DFT results

When Ti2Pd3 in #63 (structure relaxed with r2SCAN, axes chosen so that a > b > c) is calculated with r²SCAN + spin-orbit coupling + Boltzmann transport with a constant mean free path (remark: not checked against measurements), the transverse Lorentz-force magnetoresistance Δρ/ρ (mean over three axes, B × MFP = 100 T nm) is 3.5 %, the transverse Lorentz-force magnetoresistance Δρ/ρ (mean over three axes, B × MFP = 1000 T nm) is 76 %, the orbital Δρ/ρ (B ∥ I, three-axis average, Bℓ = 100 T nm) is 1.7 % and the orbital Δρ/ρ (B ∥ I, three-axis average, Bℓ = 1000 T nm) is 29 %. When Cu3P in P63cm (r2SCAN structure) is calculated with PBEsol + Boltzmann transport with a constant mean free path (remark: not checked against measurements), the transverse Lorentz-force magnetoresistance Δρ/ρ (mean over three axes, B × MFP = 100 T nm) is 6.4 %, the transverse Lorentz-force magnetoresistance Δρ/ρ (mean over three axes, B × MFP = 1000 T nm) is 130 %, the orbital Δρ/ρ (B ∥ I, three-axis average, Bℓ = 100 T nm) is 3.3 % and the orbital Δρ/ρ (B ∥ I, three-axis average, Bℓ = 1000 T nm) is 35 %. When α-ThSi2-type LaGe2 (at the r2SCAN equilibrium geometry) is calculated with HSE06 + Boltzmann transport with a constant mean free path (remark: not checked against measurements), the transverse Lorentz-force magnetoresistance Δρ/ρ (mean over three axes, B × MFP = 100 T nm) is 3.2 %, the transverse Lorentz-force magnetoresistance Δρ/ρ (mean over three axes, B × MFP = 1000 T nm) is 85 %, the orbital Δρ/ρ (B ∥ I, three-axis average, Bℓ = 100 T nm) is 1.9 % and the orbital Δρ/ρ (B ∥ I, three-axis average, Bℓ = 1000 T nm) is 33 %. When SrIn in #43 (r2SCAN-optimized geometry with lattice parameters c < a < b) is calculated with r²SCAN + Boltzmann transport with a constant mean free path (remark: not checked against measurements; its Fermi surface is small, so slight doping could change this greatly), the transverse Lorentz-force magnetoresistance Δρ/ρ (mean over three axes, B × MFP = 100 T nm) is 3.9 %, the transverse Lorentz-force magnetoresistance Δρ/ρ (mean over three axes, B × MFP = 1000 T nm) is 140 %, the orbital Δρ/ρ (B ∥ I, three-axis average, Bℓ = 100 T nm) is 1.2 % and the orbital Δρ/ρ (B ∥ I, three-axis average, Bℓ = 1000 T nm) is 21 %. When L12 Zr3In (at the r2SCAN equilibrium geometry) is calculated with r²SCAN + Boltzmann transport with a constant mean free path (remark: not checked against measurements), the transverse Lorentz-force magnetoresistance Δρ/ρ (mean over three axes, B × MFP = 100 T nm) is 1.6 %, the transverse Lorentz-force magnetoresistance Δρ/ρ (mean over three axes, B × MFP = 1000 T nm) is 31 %, the orbital Δρ/ρ (B ∥ I, three-axis average, Bℓ = 100 T nm) is 0.79 % and the orbital Δρ/ρ (B ∥ I, three-axis average, Bℓ = 1000 T nm) is 11 %. We ran PBEsol + Boltzmann transport with a constant mean free path on TaPd in #129 (at the r2SCAN equilibrium geometry) (remark: not checked against measurements) and found that its transverse Lorentz-force magnetoresistance Δρ/ρ (mean over three axes, B × MFP = 100 T nm) is 0.64 %, its transverse Lorentz-force magnetoresistance Δρ/ρ (mean over three axes, B × MFP = 1000 T nm) is 26 %, its orbital Δρ/ρ (B ∥ I, three-axis average, Bℓ = 100 T nm) is 0.24 % and its orbital Δρ/ρ (B ∥ I, three-axis average, Bℓ = 1000 T nm) is 11 %. When LuPdGa in #62 (r2SCAN cell and atomic positions, with c > a > b) is calculated with LAK + Boltzmann transport with a constant mean free path (remark: not checked against measurements), the transverse Lorentz-force magnetoresistance Δρ/ρ (mean over three axes, B × MFP = 100 T nm) is 2.3 %, the transverse Lorentz-force magnetoresistance Δρ/ρ (mean over three axes, B × MFP = 1000 T nm) is 50 %, the orbital Δρ/ρ (B ∥ I, three-axis average, Bℓ = 100 T nm) is 1.2 % and the orbital Δρ/ρ (B ∥ I, three-axis average, Bℓ = 1000 T nm) is 19 %. When YCuIn in #189 (at the r2SCAN equilibrium geometry) is calculated with PBEsol + Boltzmann transport with a constant mean free path (remark: not checked against measurements), the transverse Lorentz-force magnetoresistance Δρ/ρ (mean over three axes, B × MFP = 100 T nm) is 1.1 %, the transverse Lorentz-force magnetoresistance Δρ/ρ (mean over three axes, B × MFP = 1000 T nm) is 33 %, the orbital Δρ/ρ (B ∥ I, three-axis average, Bℓ = 100 T nm) is 0.53 % and the orbital Δρ/ρ (B ∥ I, three-axis average, Bℓ = 1000 T nm) is 13 %. We ran r²SCAN + Boltzmann transport with a constant mean free path on Ta3Al2C in P4132 (r2SCAN structure) (remark: not checked against measurements) and found that its transverse Lorentz-force magnetoresistance Δρ/ρ (mean over three axes, B × MFP = 100 T nm) is 4.5 %, its transverse Lorentz-force magnetoresistance Δρ/ρ (mean over three axes, B × MFP = 1000 T nm) is 150 %, its orbital Δρ/ρ (B ∥ I, three-axis average, Bℓ = 100 T nm) is 1.7 % and its orbital Δρ/ρ (B ∥ I, three-axis average, Bℓ = 1000 T nm) is 23 %. We ran HSE06 + Boltzmann transport with a constant mean free path on Au2Pb in #227 (at the r2SCAN equilibrium geometry) (remark: not checked against measurements) and found that its transverse Lorentz-force magnetoresistance Δρ/ρ (mean over three axes, B × MFP = 100 T nm) is 6.3 %, its transverse Lorentz-force magnetoresistance Δρ/ρ (mean over three axes, B × MFP = 1000 T nm) is 210 %, its orbital Δρ/ρ (B ∥ I, three-axis average, Bℓ = 100 T nm) is 2.1 % and its orbital Δρ/ρ (B ∥ I, three-axis average, Bℓ = 1000 T nm) is 26 %. When CaAuSn in #44 (crystal structure from r²SCAN, cell edges a, b, c in order of increasing length) is calculated with HSE06 + Boltzmann transport with a constant mean free path (remark: not checked against measurements), the transverse Lorentz-force magnetoresistance Δρ/ρ (mean over three axes, B × MFP = 100 T nm) is 0.94 %, the transverse Lorentz-force magnetoresistance Δρ/ρ (mean over three axes, B × MFP = 1000 T nm) is 31 %, the orbital Δρ/ρ (B ∥ I, three-axis average, Bℓ = 100 T nm) is 0.25 % and the orbital Δρ/ρ (B ∥ I, three-axis average, Bℓ = 1000 T nm) is 5.2 %. We ran HSE06 + Boltzmann transport with a constant mean free path on Nb2OsB2 in #128 (at the r2SCAN equilibrium geometry) (remark: not checked against measurements) and found that its transverse Lorentz-force magnetoresistance Δρ/ρ (mean over three axes, B × MFP = 100 T nm) is 4.1 %, its transverse Lorentz-force magnetoresistance Δρ/ρ (mean over three axes, B × MFP = 1000 T nm) is 91 %, its orbital Δρ/ρ (B ∥ I, three-axis average, Bℓ = 100 T nm) is 2.0 % and its orbital Δρ/ρ (B ∥ I, three-axis average, Bℓ = 1000 T nm) is 30 %. When hexagonal Laves phase ScOs2 (at the r2SCAN equilibrium geometry) is calculated with LAK + Boltzmann transport with a constant mean free path (remark: not checked against measurements), the transverse Lorentz-force magnetoresistance Δρ/ρ (mean over three axes, B × MFP = 100 T nm) is 1.5 %, the transverse Lorentz-force magnetoresistance Δρ/ρ (mean over three axes, B × MFP = 1000 T nm) is 43 %, the orbital Δρ/ρ (B ∥ I, three-axis average, Bℓ = 100 T nm) is 0.61 % and the orbital Δρ/ρ (B ∥ I, three-axis average, Bℓ = 1000 T nm) is 14 %. When Sc4Ir7Si6 in #229 (at the r2SCAN equilibrium geometry) is calculated with LAK + Boltzmann transport with a constant mean free path (remark: not checked against measurements), the transverse Lorentz-force magnetoresistance Δρ/ρ (mean over three axes, B × MFP = 100 T nm) is 0.58 %, the transverse Lorentz-force magnetoresistance Δρ/ρ (mean over three axes, B × MFP = 1000 T nm) is 20 %, the orbital Δρ/ρ (B ∥ I, three-axis average, Bℓ = 100 T nm) is 0.40 % and the orbital Δρ/ρ (B ∥ I, three-axis average, Bℓ = 1000 T nm) is 13 %.